First-principles data

We ran ωB97M-V/SMD//B3LYP-D4 on the third transition state in the aqueous cleavage of the B-O bond of BF2-OSi(OH)3 (a cluster model of borosilicate glass) by OH⁻ with N(CH3)4⁺ (3 further explicit waters, etchant at 1 mol/L, its parts already together, associative path; at this point: B-O breaks) and found that its Wiberg bond index of the B–O bond to the leaving group is 0.33, its IAO net charge q(B) of the central atom is 0.97 e and its IAO atomic charge on the departing O atom is -0.83 e.

When the intermediate in the aqueous cleavage of the B-O bond of B(OH)F-OSi(OH)3 (a cluster model of borosilicate glass) by H3PO4 with H3O⁺ (3 further explicit waters, etchant at 1 mol/L, its parts already together, associative path; at this point: adduct) is calculated with ωB97M-V/SMD//B3LYP-D4, the Wiberg bond index of the B–O bond to the leaving group is 0.74, the IAO net charge q(B) of the central atom is 0.95 e and the IAO atomic charge on the departing O atom is -0.89 e.

When the first transition state in the aqueous cleavage of the B-O bond of B(OH)2-OSi(OH)3 (a cluster model of borosilicate glass) by water (4 further explicit waters, in pure water, associative path; at this point: B-O forms) is calculated with ωB97M-V/SMD//B3LYP-D4, the Wiberg bond index of the B–O bond to the leaving group is 0.91, the IAO net charge q(B) of the central atom is 0.92 e, the IAO atomic charge on the departing O atom is -0.87 e and the Wiberg bond index of the forming B–O bond is 0.26.

We ran ωB97M-V/SMD//B3LYP-D4 on the second intermediate in the aqueous cleavage of the B-O bond of B(OH)2-OSi(OH)3 (a cluster model of borosilicate glass) by HF (2 further explicit waters, etchant at 1 mol/L, associative path; at this point: adduct) and found that its Wiberg bond index of the B–O bond to the leaving group is 0.51, its IAO net charge q(B) of the central atom is 0.97 e, its IAO atomic charge on the departing O atom is -0.78 e and its B–F Wiberg index for the newly created bond is 0.74.

We ran ωB97M-V/SMD//B3LYP-D4 on the first transition state in the aqueous cleavage of the B-O bond of B(OH)2-OSi(OH)3 (a cluster model of borosilicate glass) by HF (1 further explicit water, etchant at 1 mol/L, associative path; at this point: B-F forms and H transfer) and found that its Wiberg bond index of the B–O bond to the leaving group is 0.84, its IAO net charge q(B) of the central atom is 0.94 e, its IAO atomic charge on the departing O atom is -0.90 e and its Wiberg bond index of the forming B–F bond is 0.32.

We ran ωB97M-V/SMD//B3LYP-D4 on the first transition state in the aqueous cleavage of the B-O bond of B(OH)2-OSi(OH)3 (a cluster model of borosilicate glass) by F⁻ (1 further explicit water, etchant at 1 mol/L, associative path; at this point: B-F forms) and found that its Wiberg bond index of the B–O bond to the leaving group is 0.88, its IAO net charge q(B) of the central atom is 0.94 e, its IAO atomic charge on the departing O atom is -0.90 e and its Wiberg bond index of the forming B–F bond is 0.23.

We ran ωB97M-V/SMD//B3LYP-D4 on aqueous [BF3-OSiH3]⁻ (prior to attack on the bond marked by the dash) and found that its Wiberg bond index of the B–O bond to the leaving group is 0.79, its IAO net charge q(B) of the central atom is 1.06 e, its IAO atomic charge on the departing O atom is -0.94 e, its highest occupied molecular orbital (HOMO) energy is -10.621 eV and its E_LUMO (possibly a diffuse state) is 0.880 eV.